[r2SCAN on HSE06 geometries] 4H-silicon carbide, substitutional vanadium impurity at the Si site paired with a substitutional F impurity at the C site, 4H polytype, charge +2, spin 1, on the hexagonal site of C and the quasi-cubic site of Si, about C1 symmetry, nucleus: V with 3 C at 1.99 to 2.03 Å and 1 F at 2.06 Å, part of the defect and with the most spin (remark: transition-metal guests' couplings missed their lab check; the orbital term is left out, and may be large): ⁵¹V isotropic HFCC = -28.7 MHz, ⁵¹V anisotropic hyperfine coupling constant b (A∥ = A_iso + 2b) = 12.6 MHz
[r²SCAN] MgZnO2 (Pmc21) with H on 3.12% of the O sites (1.3×10²¹ cm⁻³), ordered alloy, periodic array of neutral dopants, site beside 2 Mg and 2 Zn, at the undoped r2SCAN lattice, site symmetry m, no spin-orbit coupling (remark: not checked against measurements; another form is close in energy, and other methods may prefer it): dopant scattering strength for electrons 1.26 eV from the band edge at scattering vector 0.74 Å⁻¹, as rms matrix element times cell volume = 180 eV Å³
[rev-vdW-DF2] unmodified molybdenum (110), ordered monolayer of the alcohol C4H10O (R-OH → RO* + ½ H2, R = butyl), grafting density 4.09 molecules/nm², 2 per simulation cell (remark: this kind of calculation missed its lab check): monolayer thickness (top atom of the uncoated surface to top atom of the molecules, excluding H) = 5.5 Å
[PBEsol on r2SCAN+rVV10 geometries] free-standing GeO2(110) thin film (rutile, P42/mnm, 4 cation layers), 2×1 slab, coverage of 2 HCl per 36 Å² on each face (remark: not checked against measurements): surface formation energy (mean of both faces, relative to the crystal and free HCl at 0 K) = -0.03 J m⁻², total energy minus the energies of bulk rutile (P42/mnm) and isolated HCl at 0 K = -7.6 meV per cation, ΔE per adsorbed HCl with respect to the clean film (negative when adsorption is favored) = -1.147 eV
[HISS] O vacancy decorated with 2 F atoms near the amorphous HfO2/amorphous InGaZnO4 interface, 5.7 angstroms inside the HfO2 (amorphous) from interface 1 (remark: one site in one model; shallow levels aren't counted; includes a wider rearrangement of the stack): energetically favored charge state with the Fermi level at the top of the valence band of amorphous InGaZnO4 = 2 e, stable charge state at the CBM of amorphous InGaZnO4 = 0.00 e
[PBE0-D3(BJ)/SMD//B3LYP-D4] oxidation of the Ga–As bond in the GaAs cluster model Ga(OH)2(H2O)-AsH2 by H2O2 in aqueous solution, 3 more waters included explicitly, 1 mol dm⁻³ etchant, oxidation proceeds stepwise (remark: this method missed its lab check; B3LYP-D4 and ωB97M-V disagree, so the saddle may be misplaced; the metal has fewer neighbors than in many solids, so may react far more easily than its film; the metal may hold too few waters; ωB97M-V's barriers on metals are below measured ones): log10 of the pseudo-first-order Eyring rate constant per bond in s⁻¹ at 25 °C and 1 mol/L etchant = -5.2
[harmonic transition-state theory on RPBE//rev-vdW-DF2] the reaction Mo((CH3)3CN)2(N(CH3)2)2* → Mo((CH3)3CN)(N(CH3)2)2* + (CH3)3CN* on Si-terminated tetragonal MoSi2(112) precovered with 3.6 I per nm², 1.65 nm² cell (remark: the surface itself rearranges; may be too fast, as any rise to the separated fragments isn't counted; the reactant is unbound in this method, so this means little): log10 of the forward rate constant in s⁻¹ at 200 °C = -18.4, log10 of the forward rate constant in s⁻¹ at 300 °C = -12.9, log10 of the forward rate constant in s⁻¹ at 400 °C = -9.1
[transition-state theory on ωB97M-V//r2SCAN+rVV10] bare InP(110), reaction H2O → OH* + H* (dissociative adsorption), 1.47 nm² cell (remark: r2SCAN+rVV10 missed its lab check on barriers): decadic logarithm of the rate per available site in 1/s, from the gas phase over the barrier, at 1 Torr and 200 °C = -3.6, decadic logarithm of the rate per available site in 1/s, from the gas phase over the barrier, at 1 Torr and 300 °C = -2.5, decadic logarithm of the rate per available site in 1/s, from the gas phase over the barrier, at 1 Torr and 400 °C = -1.8, common logarithm of the rate constant in s⁻¹ for the adsorbed reactant to cross the barrier at 100 °C = -6.5, common logarithm of the rate constant in s⁻¹ for the adsorbed reactant to cross the barrier at 200 °C = -2.4, common logarithm of the rate constant in s⁻¹ for the adsorbed reactant to cross the barrier at 300 °C = 0.2
[DD-PBE0 on HSE06 geometries] wurtzite ZnO (P63mc), Ag on Zn's site next to S on O's site, charge 0, spin 1/2, about C3v symmetry, nucleus: Zn with 3 O at 1.95 to 1.96 Å and 1 S at 2.27 Å, 3.78 Å from the atom with the most spin, mean of 3 alike (remark: the isotropic part lacks core polarization): isotropic part of the zinc-67 hyperfine coupling = -3.98 MHz, axial component (A∥ − A_iso)/2 of the ⁶⁷Zn hyperfine tensor = -0.68 MHz
[r²SCAN] amorphous In-Zn mixed oxide with a molar In-to-Zn ratio of 1:3, Zn atom (with a share of the trapped electrons; neighbours O at 1.92, 1.99 and 2.13 Å; nearest metal Zn at 2.39 Å; 1.83 Å from the defect) at an O vacancy with one H 3.9 Å away (charge -1; as H on metal; the missing O was bonded to 1 In and 3 Zn; the metals nearest to the vacant site are Zn at 1.5 Å, Zn at 1.7 Å, Zn at 1.8 Å, Zn at 2.6 Å and Zn at 2.9 Å) (remark: not checked against measurements; a learned potential made the glass; metals trap two of the electrons, and in HSE06 such forms are almost never as stable as charge +1; without the cell's charged background, about 0.2 eV higher per unit of positive charge; with the core hole its sign may differ): initial-state Zn 1s binding energy relative to the average for zinc in the defect-free film = 0.77 eV, Zn 1s binding energy shift without final-state effects, relative to the same atom in the absence of the defect = 0.88 eV
[LAK on r2SCAN geometries] melt-quenched amorphous InGaZnO4 (quench rate 3 K/ps), O atom (bonded to 1 In and 3 Zn at 1.89 to 2.21 Å), quenched, defect-free, sample ID 6 (remark: such values missed their lab check; a learned potential made the glass): electric quadrupole coupling constant C_Q of the O-17 nucleus = -1.59 MHz
[r2SCAN+rVV10] fully passivated Si(100)-2×1 with one OH on each dimer atom along one side of the row and one H on each along the other, band of the Si-O stretch of O bonded to Hf and Si (mixed with the Hf-O stretch of O bonded to Hf and Si; one mode per cell) at the reacting site before the step O-H* + O-HfCl3* → (O)2HfCl2* + HCl (earlier: HfCl4 binds at O-H and loses Cl as HCl), 1.2 nm² per periodic cell (remark: not checked against measurements): IR intensity per cell with the field normal to the surface = 170 km/mol
[PBE0-D3(BJ) on r2SCAN+rVV10 geometries] amorphous MgAl2O4, reaction Al-O + HF → Al-F + H-O of one molecule with one Al-O bond, at one 1.84 Å bond picked for a low transition state, with the attacked Al bonded to 5 O, and the leaving O to 2 Al and 1 Mg at angles of 94° and 141° to the bond (remark: a learned potential made the glass): computed Eg (Γ point, unreacted cell without the molecule) = 6.06 eV, computed Eg(Γ) of the cell in the reactant complex = 6.05 eV
[r2SCAN on HSE06 geometries] HfZrO4 (Pc), Ag on Hf's site, polar orthorhombic phase, Hf and Zr in alternate (001) planes, charge 0, spin 1/2, about C1 symmetry, nucleus: Zr with 7 O at 2.02 to 2.27 Å, 2.1 Å from the atom with the most spin: local spin population from Voronoi analysis = -0.013 electrons
[DD-r2SCAN] alpha-Al2O3 (R-3c), Zn on Al's site next to interstitial H, in its lowest form at each charge (remark: not checked against measurements): minimum principal component of the elastic dipole tensor for q = 0 (positive = expansive) = 7.5 eV, middle principal value of the elastic dipole tensor Pij at q = 0 (positive = expands the crystal) = 13.3 eV, P1 in the 0 charge state (elastic dipole principal values ordered P1 ≥ P2 ≥ P3, positive for dilatation of the crystal) = 16.2 eV
[rev-vdW-DF2//r2SCAN+rVV10] HfF4(100) surface, ligand transfer F* + Al(CH3)3 → CH3* + AlF(CH3)2, which hands CH3 to a top Hf atom (originally bonded to 6 F; already with 2 CH3 in place of as many F), 1.52 nm² slab cell (remark: r2SCAN+rVV10 missed its lab check on barriers; a higher saddle may lie on the way; a lower path may exist; the barrier may be largely the molecule's release from another site; the saddle covers only part of the step; the saddle may be that of another motion): E(TS) − E(adsorbed state) = 1.65 eV, TS energy relative to separated reactants = 0.59 eV